DFT results

* BiGaMg2O6 [R3], biaxial ε∥ = -4.5%, (10-10) plane: mBEEF volume 10.4 Å³/atom
* RbAgF5 [C2/m]: HSE06 (remark: doubtful: it relaxed to a cell whose proportions differ from the given one's by over 8%) lowest optical phonon at the zone centre (negative if imaginary) 56.52 cm⁻¹
* stannite Cu2CdSnS4 [I-42m]: r2SCAN volume 21.2 Å³/atom
* CrBaF6 [R-3m], biaxial ε∥ = +1%, (0001) plane: PBEsol+DMFT largest lasting moment of a d shell in the paramagnet 1.952 μB, largest instantaneous moment of a d shell 2.196 μB
* ZrNbGe2Sb2 [P4mm]: r2SCAN formation energy -0.51 eV/atom
* B5N2P2As [I-4m2], uniaxial [001] strain of -2%: MACE-MPA-0 (machine-learned potential) energy relative to the unstrained cell 2.120 meV/atom, uniaxial stress, positive in tension -3.548 GPa
* GaCo3Mg2 [R-3m], biaxial ε∥ = -2%, (0001) plane: r²SCAN+rVV10 magnetic moment 0.70 μB/atom
* L12 Fe3Ga [Pm-3m]: optB86b-vdW (remark: without LO-TO splitting) highest zone-center phonon 295 cm-1